Calculated properties

Al$_{3}$Ir$_{2}$Mn in P4/mmm, -2.4% biaxial strain in the (110) plane; r2SCAN; DOS within ~0.2 eV of E$_{F}$ 0.290 states/eV per atom; degree of spin polarisation around E$_{F}$ 2.84 %; maximum site-projected spin moment 2.816 μ_B
NiW$_{4}$ in I4/m; PBEsol; ΔH$_{f}$ 0.21 eV/atom
NbRu$_{3}$Sn$_{2}$V in R3m; PBEsol; ΔH$_{f}$ -0.26 eV/atom
PdSe in R$\bar{3}$m, on the lattice of PtSe; r²SCAN+rVV10; mean nearest-neighbor separation 2.444 Å; average distance from the Pd site to its 6 nearest neighbors 2.556 Å
Li3Zn in Fm-3m; PBEsol; compression modulus 25 GPa
SrBiO3 in C2/m; HSE06; calculated bandgap energy 1.01 eV
LaZn$_{5}$ in F$\bar{4}$3m; r2SCAN; DOS within ~0.2 eV of E$_{F}$ 0.398 states/eV per atom
HfS$_{2}$ in R$\bar{3}$m, on the lattice of MoS2; rVV10; DOS within ~0.2 eV of E$_{F}$ 0.247 states/eV per atom; ⟨v$_{F}$⟩ 5.295 10⁵ m/s